First-principles data

RhO(chd)* → RhO* + chd* on the Rh(100) surface, chd: 1,3-cyclohexadiene; rev-vdW-DF2 (remark: this method missed its lab check); activation energy from the adsorbed reactant: 0.44 eV